Formula & Space group & Functional & Remark & net spin moment [μ_B/atom] \\
\hline
Nd$_{2}$O$_{2}$(CN$_{2}$) (neodymium dioxymonocyanamide) & P$\bar{3}$m1 & r²SCAN+rVV10 & 4f moments left out & 0.00 \\